Computed values

Y6CoPt2 (space group P21/c) | r²SCAN | formation energy: -0.63 eV per atom
BeIn2Cl4 (space group I-42m) | r2SCAN+rVV10 | formation energy: -1.34 eV per atom
cubic double perovskite Pb2MgWO6 | r²SCAN | formation energy: -2.08 eV per atom
V3Cr2B6 (space group Cmmm) | r²SCAN | formation energy: -0.70 eV per atom